Task: estimate the HSE result for the (110) surface of AgInSiSe₄ in No. 82 (terminated by half a layer of Se, with In beneath, from the bulk band edges).
Answer: CBM depth below vacuum 3.61 eV

Q: What does HSE give for the (112̄0) surface of ordered In₁.₅Al₀.₅O₃ in No. 148 (terminated by half a layer of O, with In and 2 O beneath, from the bulk band edges)?
A: The CBM depth below vacuum is 4.21 eV.